{"formula": "Zr3Ni2Pd2Sb4", "sg": "#6", "xc": "r²SCAN", "stiffness coefficient c44 [GPa]": 48.5, "stiffness coefficient c55 [GPa]": 36.9, "stiffness coefficient c66 [GPa]": 47.1, "stiffness coefficient c15 [GPa]": 0.0, "stiffness coefficient c25 [GPa]": -10.5, "stiffness coefficient c35 [GPa]": 0.7}
{"formula": "Y3RuIn5", "sg": "#189", "xc": "r²SCAN", "stiffness coefficient c11 [GPa]": 122, "stiffness coefficient c12 [GPa]": 47.4, "stiffness coefficient c13 [GPa]": 52.7, "stiffness coefficient c33 [GPa]": 118, "stiffness coefficient c44 [GPa]": 54.5}
{"formula": "Lu2Zr2O7", "sg": "#12", "xc": "r²SCAN", "remark": "elastically unstable", "stiffness coefficient c11 [GPa]": 285, "stiffness coefficient c12 [GPa]": 102, "stiffness coefficient c13 [GPa]": 100, "stiffness coefficient c22 [GPa]": 124, "stiffness coefficient c23 [GPa]": 75.0, "stiffness coefficient c33 [GPa]": 178}
{"formula": "ZrCuIn2", "sg": "#123", "xc": "r²SCAN", "stiffness coefficient c11 [GPa]": 161, "stiffness coefficient c12 [GPa]": 70.2, "stiffness coefficient c13 [GPa]": 70.6, "stiffness coefficient c33 [GPa]": 170, "stiffness coefficient c44 [GPa]": 68.0, "stiffness coefficient c66 [GPa]": 62.0}
{"formula": "MgSnP14", "sg": "#62", "xc": "r²SCAN", "stiffness coefficient c11 [GPa]": 26.3, "stiffness coefficient c12 [GPa]": 7.1, "stiffness coefficient c13 [GPa]": 7.4, "stiffness coefficient c22 [GPa]": 173, "stiffness coefficient c23 [GPa]": 15.9, "stiffness coefficient c33 [GPa]": 33.9}
{"formula": "Ca4Zn3Ga5", "sg": "#6", "xc": "r²SCAN", "stiffness coefficient c46 [GPa]": 0.3}
{"formula": "CrZrSe4", "sg": "#10", "xc": "r2SCAN+rVV10", "stiffness coefficient c11 [GPa]": 99.6, "stiffness coefficient c12 [GPa]": 21.9, "stiffness coefficient c13 [GPa]": 25.0, "stiffness coefficient c22 [GPa]": 109, "stiffness coefficient c23 [GPa]": 23.1, "stiffness coefficient c33 [GPa]": 44.0}
{"formula": "SrPtO3", "sg": "#63", "xc": "r²SCAN", "stiffness coefficient c44 [GPa]": 72.4, "stiffness coefficient c55 [GPa]": 56.1, "stiffness coefficient c66 [GPa]": 83.0}
{"formula": "CaY3Au4", "sg": "R-3m", "xc": "r²SCAN", "stiffness coefficient c11 [GPa]": 125, "stiffness coefficient c12 [GPa]": 66.4, "stiffness coefficient c13 [GPa]": 61.1, "stiffness coefficient c33 [GPa]": 121, "stiffness coefficient c44 [GPa]": 29.7, "stiffness coefficient c14 [GPa]": -0.1}
{"formula": "PdAg5Au2", "sg": "#8", "xc": "r²SCAN", "stiffness coefficient c11 [GPa]": 190, "stiffness coefficient c12 [GPa]": 85.3, "stiffness coefficient c13 [GPa]": 87.0, "stiffness coefficient c22 [GPa]": 182, "stiffness coefficient c23 [GPa]": 108, "stiffness coefficient c33 [GPa]": 177}
{"formula": "TiSi2O6", "sg": "#15", "xc": "r²SCAN", "stiffness coefficient c46 [GPa]": -5.0}
{"formula": "La2Y3Ga4", "sg": "#14", "xc": "r²SCAN", "stiffness coefficient c44 [GPa]": 41.2, "stiffness coefficient c55 [GPa]": 40.5, "stiffness coefficient c66 [GPa]": 44.0, "stiffness coefficient c15 [GPa]": -5.2, "stiffness coefficient c25 [GPa]": 1.2, "stiffness coefficient c35 [GPa]": 0.1}